compound  system  method  remark  result
amorphous InGaZnO4 with a low mass density of 5.53 g cm⁻³  O atom (bonded to 2 In and 2 Ga; 3.97 Å from the defect) at interstitial H (charge +1; as a hydroxyl; nearest metals Ga at 2.3 Å, In at 2.8 Å, In at 2.9 Å, In at 3.2 Å and In at 3.3 Å)  r2SCAN  not checked against measurements; a learned potential made the glass; without the cell's charged background, about 0.2 eV higher per unit of positive charge; with the core hole its sign may differ  initial-state O 1s binding-energy shift (relative to its element's mean in the defect-free film) 0.56 eV; initial-state O 1s binding-energy shift (relative to the same atom without the defect) 0.20 eV
amorphous phase of In-Ga-Zn-O with 2:1:1 cation stoichiometry  O atom (neighbours Ga at 1.83 Å (which has 4 O), Ga at 1.92 Å (4 O), Zn at 2.02 Å (4 O), Zn at 2.03 Å (4 O); 2.63 Å from the defect) at an O vacancy holding two H (charge 0; as two H on metals; the missing O was bonded to 2 Ga and 1 Zn; nearest metals Ga at 1.9 Å, Zn at 1.9 Å, Ga at 2.2 Å, Ga at 2.8 Å and In at 3.6 Å)  r2SCAN  not checked against measurements; a learned potential made the glass; includes a lasting rearrangement of the glass; with the core hole its sign may differ  initial-state O 1s binding-energy shift (relative to its element's mean in the defect-free film) -0.15 eV; initial-state O 1s binding-energy shift (relative to the same atom without the defect) -0.64 eV
amorphous phase of In-Ga-Zn-O with 1:1:2 cation stoichiometry  O atom (bonded to 2 In and 3 Zn; to 2 In and 2 Zn without the defect; 3.08 Å from the defect) at an O vacancy holding one H (charge +1; as H on metal; the missing O was bonded to 1 In and 2 Zn; nearest metals Zn at 1.8 Å, In at 2.0 Å, Zn at 2.8 Å, Zn at 2.9 Å and Zn at 3.0 Å)  r2SCAN  not checked against measurements; a learned potential made the glass; without the cell's charged background, about 0.2 eV higher per unit of positive charge; with the core hole its sign may differ  initial-state O 1s binding-energy shift (relative to its element's mean in the defect-free film) 0.29 eV; initial-state O 1s binding-energy shift (relative to the same atom without the defect) 0.28 eV
In-Zn-O in the amorphous phase (In:Zn at. ratio 1:2)  O atom (neighbours In at 2.06 Å (which has 5 O), In at 2.08 Å (4 O), In at 2.09 Å (5 O)), defect-free, quenched sample 2  r2SCAN  not checked against measurements; a learned potential made the glass  initial-state O 1s binding-energy shift (relative to its element's mean in the defect-free film) 0.17 eV